{"formula": "Sc4Ti3O12", "sg": "R-3", "xc": "optB88-vdW", "remark": "doubtful: it includes the strain energy of another functional's geometry", "ΔE_f [eV/atom]": -3.60}
{"formula": "Cd3 Mg1 O6 Zn2", "sg": "No. 8", "xc": "PBE+D3", "ΔE_f [eV/atom]": -1.42}